Simulation summary

[r2SCAN on r2SCAN+rVV10 geometries] bare W(110), surface W atom (bonded to 10 W, and to S of the adsorbate; level with the adsorbate-free surface's top heavy atom; one of 2 alike) beside reacted SF6 (split into FS (on W) and 5 × F (on W)), coverage 0.88 per nm² (remark: other products may be lower): Bader charge of W (ground state) = 0.24 e, Bader charge of W (with the core hole, counting its charge) = -0.35 e